Computed values

trigonal Pa₂AsN₂ in #164 | r²SCAN | resistivity–mean free path product along the worst axis 114 ×10⁻¹⁶ Ω m² | transport spin polarization Pt 47 %
Ca2MgRh4Ga3 in P-4m2 | r²SCAN | resistivity–mean free path product along the worst axis 39.9 ×10⁻¹⁶ Ω m²
Ba2Pd4Ga3Ge in P-4m2 | r²SCAN | resistivity–mean free path product along the worst axis 44.8 ×10⁻¹⁶ Ω m²
tetragonal TiCoNi₂ in #123 | r²SCAN | resistivity–mean free path product along the worst axis 24.8 ×10⁻¹⁶ Ω m² | transport spin polarization Pt -20 %
hexagonal V₂Rh₃Pt₃ in #187 | r²SCAN | resistivity–mean free path product along the worst axis 12.9 ×10⁻¹⁶ Ω m² | transport spin polarization Pt 14 %
tetragonal Sc₅Pd₄Ag in #123 | r²SCAN | resistivity–mean free path product along the worst axis 10.7 ×10⁻¹⁶ Ω m²
tetragonal Ba₂NiZn₄ in #139 | r²SCAN | resistivity–mean free path product along the worst axis 30.2 ×10⁻¹⁶ Ω m²
Y2Co3Si in P63/mmc | r²SCAN | resistivity–mean free path product along the worst axis 28.9 ×10⁻¹⁶ Ω m² | transport spin polarization Pt 8 %